Tl2Sb2O(PO4)2 (space group No. 15)
functional: DFT-r2SCAN
atomic volume: 18.4 Å³ per atom